| Compound | Symmetry | Method | Formation energy per atom [eV atom⁻¹] |
|---|---|---|---|
| Mg<sub>15</sub>NiP<sub>32</sub>Sn<sub>16</sub> | P-4 | r2SCANh | -0.39 |
| BaLaCu4 | P6/mmm | DFT (r2SCAN) | -0.09 |
| PbHg6As2S2F6 | P3m1 | DFT (r2SCAN) | -1.07 |
| Ca2RhCu3 | R-3m | DFT (r2SCAN) | -0.26 |
| LaO<sub>6</sub>SbW | Pca2<sub>1</sub> | DFT (r2SCAN) | -2.50 |
| In<sub>4</sub>KTe<sub>8</sub>Tl<sub>3</sub> | P422 | r2SCAN+rVV10 | -0.58 |
| In<sub>2</sub>N<sub>3</sub>Nb<sub>4</sub> | P-6m2 | DFT (r2SCAN) | -0.82 |
| ordered In<sub>0.8</sub>Ga<sub>0.2</sub>Te | Cmcm | r2SCAN+rVV10 | -0.43 |
| MnO<sub>48</sub>V<sub>16</sub>Zn<sub>7</sub> | C2/m | DFT (r2SCAN) | -2.35 |
| Ti4Sn2O9 | C2 | DFT (r2SCAN) | -2.74 |
| N<sub>3</sub>Na<sub>3</sub>O | P4/mbm | r2SCAN+rVV10 | -0.65 |
| Co2NiSb3 | P63/mcm | DFT (r2SCAN) | -0.10 |
| Cu2Nb7TcO20F | Cm | r2SCANh | -2.52 |
| HgSb2O6 | P-31m | r2SCAN+rVV10 | -1.34 |
| F<sub>12</sub>Mg<sub>3</sub>Mo<sub>2</sub> | P-42<sub>1</sub>m | DFT (r2SCAN) | -3.21 |
| BS<sub>4</sub>W | P1 | HSE06+D3 | -0.64 |